Simulation summary

HfTiTe4 in P2/m by r²SCAN+rVV10 (remark: metallic, and in good metals electrons carry most of the heat) => B/G 1.41, compressional wave velocity 2.82 km s⁻¹, shear wave velocity 1.70 km s⁻¹, average speed of sound 1.88 km s⁻¹, θD 182 K, lower limit of lattice thermal conductivity 0.37 W/(m K)
YSc3Fe in Pm-3m, No. 221 by DFT (r2SCAN) (remark: metallic, and in good metals electrons carry most of the heat) => B/G 1.92, compressional wave velocity 4.88 km s⁻¹, shear wave velocity 2.70 km s⁻¹, average speed of sound 3.01 km s⁻¹, θD 310 K, lower limit of lattice thermal conductivity 0.69 W/(m K)
ScAuAl in P-62m, No. 189 by DFT (r2SCAN) (remark: metallic, and in good metals electrons carry most of the heat) => B/G 3.38, compressional wave velocity 4.49 km s⁻¹, shear wave velocity 2.07 km s⁻¹, average speed of sound 2.33 km s⁻¹, θD 262 K, lower limit of lattice thermal conductivity 0.69 W/(m K)
SrAg4Ge2 in Cmmm, No. 65 by DFT (r2SCAN) (remark: metallic, and in good metals electrons carry most of the heat) => B/G 2.47, compressional wave velocity 3.82 km s⁻¹, shear wave velocity 1.96 km s⁻¹, average speed of sound 2.20 km s⁻¹, θD 239 K, lower limit of lattice thermal conductivity 0.58 W/(m K)